Calculated properties

Task: estimate the DFT-r2SCAN result for TaW3 (P4/mmm).
Answer: density of states within about 0.2 eV of the Fermi energy 0.336 states/eV per atom and average Fermi velocity 7.948 10⁵ m/s